crystal & space group & theory & result \\
\hline
RbLi2F3 & I4/mmm & r2SCAN & lowest optical-branch frequency at the BZ center (negative for an imaginary mode) 110.4 cm-1; orientationally averaged electronic relative permittivity ε_r,∞ 2.090; isotropically averaged refractive index n(λ → ∞) 1.446; birefringence (n_e − n_o) 0.002 \\
YNi2Zn4 & I4/mmm, tetragonal & WC & DOS within ~0.2 eV of E_F 0.489 states/eV per atom \\